Simulation summary

Compound  Space group  Theory  Hole effective mass at 14° from [101] [m0]  Hole effective mass at 2° from [10−1] [m0]  mh* (∥ b) [m0]
Tl3ThCl7 (thallium thorium chloride)  Cm  r2SCAN+rVV10  1.0  2.9  4.5